{"formula": "GaAl2As2Sb", "sg": "I-4m2", "xc": "LAK", "calculated band gap [eV]": 1.60}
{"formula": "RhNiCuSn", "sg": "F-43m, #216", "xc": "vdW-DF3-opt2", "density of states within about 0.2 eV of the Fermi level [states/eV per atom]": 0.617, "mean Fermi velocity [10⁵ m/s]": 4.505}
{"formula": "2H-tungsten disulfide", "xc": "evGW@r2SCAN", "calculated smallest direct gap [eV]": 2.456, "measured": "smallest direct gap = 1.98 eV (300 K, A exciton transition energy, exciton binding not added)"}
{"formula": "Ti2Sn", "sg": "P63/mmc", "xc": "PBEsol+SOC", "remark": "doubtful: the average over energy may be far from the value at the Fermi level itself, and can even change the other way", "density of states within about 0.2 eV of the Fermi level [states/eV per atom]": 0.641}